{"compound": "monoclinic LaBS3", "space_group": "P2_1/m", "system": "absolute temperature 300 K", "method": "r2SCAN", "ω at 50% κ_ph accumulation [cm⁻¹]": 50, "ω at 90% κ_ph accumulation [cm⁻¹]": 206}
{"compound": "tetragonal zinc beryllium selenide (Zn3BeSe4)", "space_group": "I-42m", "system": "absolute temperature 300 K", "method": "r2SCAN", "ω at 50% κ_ph accumulation [cm⁻¹]": 48, "ω at 90% κ_ph accumulation [cm⁻¹]": 92}
{"compound": "monoclinic mercury zinc telluride (HgZn2Te3)", "space_group": "Cc", "system": "absolute temperature 300 K", "method": "r2SCAN+rVV10", "ω at 50% κ_ph accumulation [cm⁻¹]": 19, "ω at 90% κ_ph accumulation [cm⁻¹]": 76}
{"compound": "Gd2Zr2O7", "space_group": "C2/m", "system": "at 600 K", "method": "r2SCAN", "ω at 50% κ_ph accumulation [cm⁻¹]": 48, "ω at 90% κ_ph accumulation [cm⁻¹]": 319}
{"compound": "WMoSe4", "space_group": "P-3m1", "system": "at 600 K", "method": "r2SCAN+rVV10", "ω at 50% κ_ph accumulation [cm⁻¹]": 70, "ω at 90% κ_ph accumulation [cm⁻¹]": 120}
{"compound": "monoclinic rhodium antimonide (RhSb2)", "space_group": "P2_1/c", "system": "absolute temperature 300 K", "method": "r2SCAN", "ω at 50% κ_ph accumulation [cm⁻¹]": 60, "ω at 90% κ_ph accumulation [cm⁻¹]": 143}
{"compound": "cubic copper silicide (Cu15Si4)", "space_group": "I-43d", "system": "absolute temperature 300 K", "method": "r2SCAN", "ω at 50% κ_ph accumulation [cm⁻¹]": 47, "ω at 90% κ_ph accumulation [cm⁻¹]": 114}
{"compound": "orthorhombic silver tin telluride (Ag2SnTe3)", "space_group": "Cmc2_1", "system": "absolute temperature 300 K", "method": "r2SCAN+rVV10", "ω at 50% κ_ph accumulation [cm⁻¹]": 20, "ω at 90% κ_ph accumulation [cm⁻¹]": 71}
{"compound": "orthorhombic SrGe2B2O8", "space_group": "Pnma", "system": "absolute temperature 600 K", "method": "r2SCAN", "ω at 50% κ_ph accumulation [cm⁻¹]": 55, "ω at 90% κ_ph accumulation [cm⁻¹]": 231}
{"compound": "trigonal nickel manganese oxide (NiMn2O6)", "space_group": "P-31m", "system": "absolute temperature 600 K", "method": "r2SCAN+U", "ω at 50% κ_ph accumulation [cm⁻¹]": 112, "ω at 90% κ_ph accumulation [cm⁻¹]": 258}
{"compound": "monoclinic AlNbO4", "system": "absolute temperature 300 K", "method": "r2SCAN", "ω at 50% κ_ph accumulation [cm⁻¹]": 84, "ω at 90% κ_ph accumulation [cm⁻¹]": 235}
{"compound": "tetragonal NiFeTeO6", "space_group": "P4_2nm", "system": "absolute temperature 300 K", "method": "r2SCAN+U", "ω at 50% κ_ph accumulation [cm⁻¹]": 92, "ω at 90% κ_ph accumulation [cm⁻¹]": 204}
{"compound": "monoclinic cobalt vanadium oxide (CoVO4)", "space_group": "C2/m", "system": "absolute temperature 600 K", "method": "r2SCAN+U", "ω at 50% κ_ph accumulation [cm⁻¹]": 99, "ω at 90% κ_ph accumulation [cm⁻¹]": 333}
{"compound": "Na3POS3", "space_group": "Cmc21", "system": "at 300 K", "method": "r2SCAN", "ω at 50% κ_ph accumulation [cm⁻¹]": 39, "ω at 90% κ_ph accumulation [cm⁻¹]": 222}
{"compound": "monazite-type YPO4", "system": "absolute temperature 300 K", "method": "r2SCAN", "ω at 50% κ_ph accumulation [cm⁻¹]": 77, "ω at 90% κ_ph accumulation [cm⁻¹]": 235}
{"compound": "D03 Fe3Si", "system": "absolute temperature 600 K", "method": "r2SCAN", "ω at 50% κ_ph accumulation [cm⁻¹]": 155, "ω at 90% κ_ph accumulation [cm⁻¹]": 272}